ideal flat NiSi(010) surface in the MnP-type phase, free of adsorbates, slab cell with in-plane area A = 114 Å^2 / PBEsol + Boltzmann transport (remark: the same calculation in r2SCAN missed its lab check on pure metals) / diffuseness 1 - p of electron scattering (share of drift momentum lost, 0 if specular) 0.394 / added resistivity times thickness per surface of a thick film (averaged over current directions) 8.56 μΩ cm nm / added resistivity times thickness per surface of a thick film (current along [100]) 5.69 μΩ cm nm / added resistivity times thickness per surface of a thick film (current along [001]) 11.40 μΩ cm nm / diffuseness 1 - p of electron scattering (share of drift momentum lost, 0 if specular) (before relaxation) 0.337 / added resistivity times thickness per surface of a thick film (if it were fully diffuse) 21.74 μΩ cm nm
fcc Ir(110) roughened by a half-monolayer strip of its own atoms between two straight steps, step edges separated by terraces of approximately 15.4 Å, cell area in the surface plane 84 Å² / r2SCAN + Boltzmann transport (remark: this method missed its lab check) / diffuseness 1 - p of electron scattering (share of drift momentum lost, 0 if specular) 0.677 / added resistivity times thickness per surface of a thick film (averaged over current directions) 4.73 μΩ cm nm / added resistivity times thickness per surface of a thick film (current along [1-10], parallel to the steps) 3.01 μΩ cm nm / added resistivity times thickness per surface of a thick film (current along [001], across the steps) 6.46 μΩ cm nm
Al/Mo-terminated A15 Mo3Al(100) with a flat, clean surface, (1×1) surface cell / r2SCAN + Boltzmann transport (remark: this method missed its lab check on pure metals) / diffuseness 1 - p of electron scattering (share of drift momentum lost, 0 if specular) 0.068 / added resistivity times thickness per surface of a thick film (averaged over current directions) 2.39 μΩ cm nm / added resistivity times thickness per surface of a thick film (current along the less resistive of two perpendicular surface axes) 2.10 μΩ cm nm / added resistivity times thickness per surface of a thick film (current along the more resistive of two perpendicular surface axes) 2.68 μΩ cm nm / diffuseness 1 - p of electron scattering (share of drift momentum lost, 0 if specular) (before relaxation) 0.067 / added resistivity times thickness per surface of a thick film (if it were fully diffuse) 34.88 μΩ cm nm
fcc Cu(111) covered by a random lattice gas of Cu adatoms at 0.5 monolayer coverage, ensemble average over 2 supercells, each 89 Å² in surface area / PBEsol + Boltzmann transport (remark: the same calculation in r2SCAN missed its lab check) / diffuseness 1 - p of electron scattering (share of drift momentum lost, 0 if specular) 0.563 / added resistivity times thickness per surface of a thick film 6.51 μΩ cm nm
PtSi (010) face, MnP-type, carrying 15.0 deposited oxygen atoms per square nanometre, put down at random and annealed, ensemble average over 2 supercells, each 134 Å² in surface area / LAK + Boltzmann transport (remark: the same calculation in r2SCAN missed its lab check on pure metals) / diffuseness 1 - p of electron scattering (share of drift momentum lost, 0 if specular) 0.769 / added resistivity times thickness per surface of a thick film (averaged over current directions) 22.02 μΩ cm nm / added resistivity times thickness per surface of a thick film (current along [100]) 20.63 μΩ cm nm / added resistivity times thickness per surface of a thick film (current along [001]) 23.41 μΩ cm nm
Al-terminated D513 Ni2Al3(0001) with a flat, clean surface, terminated with the top layer 1.44 Å above the next ((Al)) layer, (1×1) surface cell / PBEsol + Boltzmann transport (remark: the same calculation in r2SCAN missed its lab check on pure metals) / diffuseness 1 - p of electron scattering (share of drift momentum lost, 0 if specular) 0.079 / added resistivity times thickness per surface of a thick film 1.42 μΩ cm nm / diffuseness 1 - p of electron scattering (share of drift momentum lost, 0 if specular) (before relaxation) 0.077 / added resistivity times thickness per surface of a thick film (if it were fully diffuse) 18.03 μΩ cm nm
fcc Ir(110) capped with a thin melt-quenched SiO$_2$ layer, layer coverage 38 nm⁻², mean over 2 configurations, surface supercell area 125 Å² / r2SCAN + Boltzmann transport (remark: this method missed its lab check; a learned potential made the layer) / diffuseness 1 - p of electron scattering (share of drift momentum lost, 0 if specular) 0.783 / added resistivity times thickness per surface of a thick film (averaged over current directions) 5.47 μΩ cm nm / added resistivity times thickness per surface of a thick film (current along [1-10]) 4.36 μΩ cm nm / added resistivity times thickness per surface of a thick film (current along [001]) 6.58 μΩ cm nm
D022 Al3Hf(112) roughened by a half-monolayer strip of its own atoms between two straight steps, step edges separated by terraces of approximately 11.1 Å, cell area in the surface plane 116 Å² / PBEsol + spin-orbit coupling + Boltzmann transport (remark: the same calculation in r2SCAN missed its lab check on pure metals) / diffuseness 1 - p of electron scattering (share of drift momentum lost, 0 if specular) 0.665 / added resistivity times thickness per surface of a thick film (averaged over current directions) 17.78 μΩ cm nm / added resistivity times thickness per surface of a thick film (current along [11-1], parallel to the steps) 18.09 μΩ cm nm / added resistivity times thickness per surface of a thick film (current along [1-10], across the steps) 17.46 μΩ cm nm
S adatom on bcc Mo(110), one per surface cell, slab cell with in-plane area A = 112 Å^2 / LAK + Boltzmann transport (remark: the same calculation in r2SCAN missed its lab check) / diffuseness 1 - p of electron scattering (share of drift momentum lost, 0 if specular) 0.276 / added resistivity times thickness per surface of a thick film (averaged over current directions) 3.01 μΩ cm nm / added resistivity times thickness per surface of a thick film (current along [001]) 3.65 μΩ cm nm / added resistivity times thickness per surface of a thick film (current along [1-10]) 2.36 μΩ cm nm / diffuse-scattering cross-section per defect 20.5 Å² / rise in resistivity times thickness over the clean surface's, scaled to one defect per nm² 2.24 μΩ cm nm
CsCl-type IrAl(110) with surface roughness modeled by 0.5 monolayer of host atoms added at random lattice positions, ensemble average over 2 supercells, each 101 Å² in surface area / PBEsol + Boltzmann transport (remark: the same calculation in r2SCAN missed its lab check on pure metals; a wider cell would probably scatter more) / diffuseness 1 - p of electron scattering (share of drift momentum lost, 0 if specular) 0.487 / added resistivity times thickness per surface of a thick film (averaged over current directions) 19.90 μΩ cm nm / added resistivity times thickness per surface of a thick film (current along [001]) 18.97 μΩ cm nm / added resistivity times thickness per surface of a thick film (current along [1-10]) 20.76 μΩ cm nm
Al-terminated θ-CuAl$_2$(110) surface with one S adatom per supercell, cut with its top layer 1.35 Å above the next (Al) layer, termination variant 1, 163 Å² surface cell / LAK + Boltzmann transport (remark: the same calculation in r2SCAN missed its lab check on pure metals) / diffuseness 1 - p of electron scattering (share of drift momentum lost, 0 if specular) 0.510 / added resistivity times thickness per surface of a thick film (averaged over current directions) 6.86 μΩ cm nm / added resistivity times thickness per surface of a thick film (current along [001]) 5.86 μΩ cm nm / added resistivity times thickness per surface of a thick film (current along [1-10]) 7.85 μΩ cm nm / diffuse-scattering cross-section per defect 19.5 Å² / rise in resistivity times thickness over the clean surface's, scaled to one defect per nm² 2.61 μΩ cm nm
MnP-type IrSi(001), Si termination, smooth bare surface, terminated with the top layer 0.89 Å above the next ((Ir)) layer, (1×1) surface cell / r2SCAN + Boltzmann transport (remark: this method missed its lab check on pure metals) / diffuseness 1 - p of electron scattering (share of drift momentum lost, 0 if specular) 0.679 / added resistivity times thickness per surface of a thick film (averaged over current directions) 59.43 μΩ cm nm / added resistivity times thickness per surface of a thick film (current along [010]) 0.19 μΩ cm nm / added resistivity times thickness per surface of a thick film (current along [100]) 118.85 μΩ cm nm / diffuseness 1 - p of electron scattering (share of drift momentum lost, 0 if specular) (before relaxation) 0.513 / added resistivity times thickness per surface of a thick film (if it were fully diffuse) 87.47 μΩ cm nm
C11b MoSi2(110) with a flat, clean surface, slab cell with in-plane area A = 142 Å^2 / PBEsol + Boltzmann transport (remark: the same calculation in r2SCAN missed its lab check on pure metals) / diffuseness 1 - p of electron scattering (share of drift momentum lost, 0 if specular) 0.000 / added resistivity times thickness per surface of a thick film (averaged over current directions) 0.00 μΩ cm nm / added resistivity times thickness per surface of a thick film (current along [1-10]) 0.00 μΩ cm nm / added resistivity times thickness per surface of a thick film (current along [001]) 0.00 μΩ cm nm / diffuseness 1 - p of electron scattering (share of drift momentum lost, 0 if specular) (before relaxation) 0.000 / added resistivity times thickness per surface of a thick film (if it were fully diffuse) 80.69 μΩ cm nm
Al-terminated L10 TiAl(001) with a flat, clean surface, primitive surface cell / LAK + Boltzmann transport (remark: the same calculation in r2SCAN missed its lab check on pure metals) / diffuseness 1 - p of electron scattering (share of drift momentum lost, 0 if specular) 0.020 / added resistivity times thickness per surface of a thick film 0.26 μΩ cm nm / diffuseness 1 - p of electron scattering (share of drift momentum lost, 0 if specular) (before relaxation) 0.020 / added resistivity times thickness per surface of a thick film (if it were fully diffuse) 12.91 μΩ cm nm
fcc Rh(111) roughened by a half-monolayer strip of its own atoms between two straight steps, steps about 14.0 Å apart, 75 Å² surface cell / r2SCAN + Boltzmann transport (remark: this method missed its lab check) / diffuseness 1 - p of electron scattering (share of drift momentum lost, 0 if specular) 0.820 / added resistivity times thickness per surface of a thick film (averaged over current directions) 4.25 μΩ cm nm / added resistivity times thickness per surface of a thick film (current along [10-1], parallel to the steps) 3.75 μΩ cm nm / added resistivity times thickness per surface of a thick film (current along [1-21], across the steps) 4.75 μΩ cm nm
MnP-type PtSi(010) capped with a thin melt-quenched Al$_2$O$_3$ layer, layer coverage 49 nm⁻², mean over 2 configurations, surface supercell area 134 Å² / PBEsol + Boltzmann transport (remark: the same calculation in r2SCAN missed its lab check on pure metals; a learned potential made the layer) / diffuseness 1 - p of electron scattering (share of drift momentum lost, 0 if specular) 0.820 / added resistivity times thickness per surface of a thick film (averaged over current directions) 24.55 μΩ cm nm / added resistivity times thickness per surface of a thick film (current along [100]) 23.65 μΩ cm nm / added resistivity times thickness per surface of a thick film (current along [001]) 25.45 μΩ cm nm
L1_2-ordered Al$_3$Lu(111) with a single N adatom per supercell, slab cell with in-plane area A = 120 Å^2 / PBEsol + Boltzmann transport (remark: the same calculation in r2SCAN missed its lab check on pure metals) / diffuseness 1 - p of electron scattering (share of drift momentum lost, 0 if specular) 0.684 / added resistivity times thickness per surface of a thick film 14.51 μΩ cm nm / diffuse-scattering cross-section per defect 7.4 Å² / rise in resistivity times thickness over the clean surface's, scaled to one defect per nm² 1.56 μΩ cm nm
(110) surface of fluorite CoSi$_2$ with one F adatom per cell, slab cell with in-plane area A = 120 Å^2 / PBEsol + Boltzmann transport (remark: the same calculation in r2SCAN missed its lab check on pure metals; the bare face reconstructs in this cell) / diffuseness 1 - p of electron scattering (share of drift momentum lost, 0 if specular) 0.583 / added resistivity times thickness per surface of a thick film (averaged over current directions) 9.89 μΩ cm nm / added resistivity times thickness per surface of a thick film (current along [1-10]) 8.72 μΩ cm nm / added resistivity times thickness per surface of a thick film (current along [001]) 11.07 μΩ cm nm / diffuse-scattering cross-section per defect 33.6 Å² / rise in resistivity times thickness over the clean surface's, scaled to one defect per nm² 5.70 μΩ cm nm
Al/Pd-terminated B20 PdAl(100) with a flat, clean surface, cut with its top layer 0.96 Å above the next (Al/Pd) layer, primitive surface cell / LAK + Boltzmann transport (remark: the same calculation in r2SCAN missed its lab check on pure metals; leaves out conduction by topological surface states) / diffuseness 1 - p of electron scattering (share of drift momentum lost, 0 if specular) 0.365 / added resistivity times thickness per surface of a thick film (averaged over current directions) 12.63 μΩ cm nm / added resistivity times thickness per surface of a thick film (current along the less resistive of two perpendicular surface axes) 12.35 μΩ cm nm / added resistivity times thickness per surface of a thick film (current along the more resistive of two perpendicular surface axes) 12.90 μΩ cm nm / diffuseness 1 - p of electron scattering (share of drift momentum lost, 0 if specular) (before relaxation) 0.348 / added resistivity times thickness per surface of a thick film (if it were fully diffuse) 34.59 μΩ cm nm
Si-terminated C54 TiSi2(010) roughened by 0.5 monolayer of its own atoms on random lattice sites, mean of 2 samples, cut with its top layer 0.72 Å above the next (Ti) layer, 163 Å² surface cell, with a the shortest axis and c the longest / r2SCAN + Boltzmann transport (remark: this method missed its lab check on pure metals; the bare face reconstructs in this cell) / diffuseness 1 - p of electron scattering (share of drift momentum lost, 0 if specular) 0.804 / added resistivity times thickness per surface of a thick film (averaged over current directions) 15.57 μΩ cm nm / added resistivity times thickness per surface of a thick film (current along [100]) 14.75 μΩ cm nm / added resistivity times thickness per surface of a thick film (current along [001]) 16.40 μΩ cm nm
Ru$_2$Al$_3$ (110) face, Os$_2$Al$_3$-type, carrying 16.1 deposited oxygen atoms per square nanometre, put down at random and annealed, ensemble average over 2 supercells, each 155 Å² in surface area / PBEsol + Boltzmann transport (remark: the same calculation in r2SCAN missed its lab check on pure metals; a lower electronic state was found but not used) / diffuseness 1 - p of electron scattering (share of drift momentum lost, 0 if specular) 0.841 / added resistivity times thickness per surface of a thick film (averaged over current directions) 41.67 μΩ cm nm / added resistivity times thickness per surface of a thick film (current along [1-10]) 27.76 μΩ cm nm / added resistivity times thickness per surface of a thick film (current along [001]) 55.59 μΩ cm nm
TiN-capped hcp Ru(10-10) with a thin, melt-quenched cap, overlayer of 43 atoms/nm², averaged over 2 samples, substrate cut with a first interlayer spacing of 0.78 Å, surface cell area 92 Å² / LAK + Boltzmann transport (remark: the same calculation in r2SCAN missed its lab check; a learned potential made the layer; so thin a layer can crystallize, which makes the result depend on the cell; a lower electronic state was found but not used) / diffuseness 1 - p of electron scattering (share of drift momentum lost, 0 if specular) 0.703 / added resistivity times thickness per surface of a thick film (averaged over current directions) 4.75 μΩ cm nm / added resistivity times thickness per surface of a thick film (current along [1-210]) 6.14 μΩ cm nm / added resistivity times thickness per surface of a thick film (current along [0001]) 3.36 μΩ cm nm
Si-terminated fluorite CoSi2(111) under a monolayer of hexagonal BN, cut with its top layer 0.77 Å above the next (Co) layer, 147 Å² surface cell / r2SCAN + Boltzmann transport (remark: this method missed its lab check on pure metals) / diffuseness 1 - p of electron scattering (share of drift momentum lost, 0 if specular) 0.314 / added resistivity times thickness per surface of a thick film 5.92 μΩ cm nm
one hydrogen atom per cell adsorbed on CsCl-type NiAl(110), slab cell with in-plane area A = 93 Å^2 / r2SCAN + Boltzmann transport (remark: this method missed its lab check on pure metals) / diffuseness 1 - p of electron scattering (share of drift momentum lost, 0 if specular) 0.312 / added resistivity times thickness per surface of a thick film (averaged over current directions) 4.32 μΩ cm nm / added resistivity times thickness per surface of a thick film (current along [001]) 3.54 μΩ cm nm / added resistivity times thickness per surface of a thick film (current along [1-10]) 5.10 μΩ cm nm / diffuse-scattering cross-section per defect 10.0 Å² / rise in resistivity times thickness over the clean surface's, scaled to one defect per nm² 1.38 μΩ cm nm
fcc Al(111) under a thin melt-quenched Al2O3 layer, layer of 50 atoms per nm², mean of 2 samples, 111 Å² surface cell / PBEsol + Boltzmann transport (remark: the same calculation in r2SCAN missed its lab check; a learned potential made the layer) / diffuseness 1 - p of electron scattering (share of drift momentum lost, 0 if specular) 0.808 / added resistivity times thickness per surface of a thick film 7.22 μΩ cm nm
MnP-type NiSi(010) capped with a thin melt-quenched SiOCH layer, layer coverage 50 nm⁻², mean over 2 configurations, surface supercell area 114 Å² / r2SCAN + Boltzmann transport (remark: this method missed its lab check on pure metals; a learned potential made the layer) / diffuseness 1 - p of electron scattering (share of drift momentum lost, 0 if specular) 0.847 / added resistivity times thickness per surface of a thick film (averaged over current directions) 18.37 μΩ cm nm / added resistivity times thickness per surface of a thick film (current along [100]) 14.20 μΩ cm nm / added resistivity times thickness per surface of a thick film (current along [001]) 22.53 μΩ cm nm
O deposited randomly on bcc W(100) to an areal density of 8.1 atoms nm⁻² and annealed, ensemble average over 2 supercells, each 161 Å² in surface area / PBEsol + spin-orbit coupling + Boltzmann transport (remark: the same calculation in r2SCAN missed its lab check; the bare face reconstructs in this cell) / diffuseness 1 - p of electron scattering (share of drift momentum lost, 0 if specular) 0.722 / added resistivity times thickness per surface of a thick film 14.59 μΩ cm nm
CrB-type HfAl(010), Hf termination, smooth bare surface, terminated with the top layer 1.00 Å above the next ((Al)) layer, (1×1) surface cell / LAK + Boltzmann transport (remark: the same calculation in r2SCAN missed its lab check on pure metals) / diffuseness 1 - p of electron scattering (share of drift momentum lost, 0 if specular) 0.080 / added resistivity times thickness per surface of a thick film (averaged over current directions) 1.50 μΩ cm nm / added resistivity times thickness per surface of a thick film (current along [100]) 0.33 μΩ cm nm / added resistivity times thickness per surface of a thick film (current along [001]) 2.67 μΩ cm nm / diffuseness 1 - p of electron scattering (share of drift momentum lost, 0 if specular) (before relaxation) 0.060 / added resistivity times thickness per surface of a thick film (if it were fully diffuse) 18.77 μΩ cm nm
SiC-capped hcp Ru(10-10) with a thin, melt-quenched cap, overlayer of 43 atoms/nm², averaged over 2 samples, substrate cut with a first interlayer spacing of 0.78 Å, surface cell area 92 Å² / LAK + Boltzmann transport (remark: the same calculation in r2SCAN missed its lab check; a learned potential made the layer) / diffuseness 1 - p of electron scattering (share of drift momentum lost, 0 if specular) 0.725 / added resistivity times thickness per surface of a thick film (averaged over current directions) 4.90 μΩ cm nm / added resistivity times thickness per surface of a thick film (current along [1-210]) 6.47 μΩ cm nm / added resistivity times thickness per surface of a thick film (current along [0001]) 3.33 μΩ cm nm
Si-terminated C54 TiSi2(010) under a thin melt-quenched TiN layer, layer of 44 atoms per nm², mean of 2 samples, cut with its top layer 0.72 Å above the next (Ti) layer, 163 Å² surface cell, with a the shortest axis and c the longest / LAK + Boltzmann transport (remark: the same calculation in r2SCAN missed its lab check on pure metals; a learned potential made the layer; the bare face reconstructs in this cell; so thin a layer can crystallize, which makes the result depend on the cell) / diffuseness 1 - p of electron scattering (share of drift momentum lost, 0 if specular) 0.815 / added resistivity times thickness per surface of a thick film (averaged over current directions) 15.78 μΩ cm nm / added resistivity times thickness per surface of a thick film (current along [100]) 14.68 μΩ cm nm / added resistivity times thickness per surface of a thick film (current along [001]) 16.93 μΩ cm nm
hcp Ru(10-10) surface with a single F adatom per surface supercell, termination with d₁₂ = 0.78 Å as cut, surface area per cell 92 Å² / r2SCAN + Boltzmann transport (remark: this method missed its lab check) / diffuseness 1 - p of electron scattering (share of drift momentum lost, 0 if specular) 0.602 / added resistivity times thickness per surface of a thick film (averaged over current directions) 4.07 μΩ cm nm / added resistivity times thickness per surface of a thick film (current along [1-210]) 4.96 μΩ cm nm / added resistivity times thickness per surface of a thick film (current along [0001]) 3.18 μΩ cm nm / diffuse-scattering cross-section per defect 13.7 Å² / rise in resistivity times thickness over the clean surface's, scaled to one defect per nm² 0.92 μΩ cm nm
CrB-type ScSi(110), Si termination, smooth bare surface, terminated with the top layer 0.60 Å above the next ((Si)) layer, (1×1) surface cell / PBEsol + Boltzmann transport (remark: the same calculation in r2SCAN missed its lab check on pure metals) / diffuseness 1 - p of electron scattering (share of drift momentum lost, 0 if specular) 0.627 / added resistivity times thickness per surface of a thick film (averaged over current directions) 16.44 μΩ cm nm / added resistivity times thickness per surface of a thick film (current along [001]) 1.52 μΩ cm nm / added resistivity times thickness per surface of a thick film (current along [1-10]) 31.39 μΩ cm nm / diffuseness 1 - p of electron scattering (share of drift momentum lost, 0 if specular) (before relaxation) 0.629 / added resistivity times thickness per surface of a thick film (if it were fully diffuse) 26.21 μΩ cm nm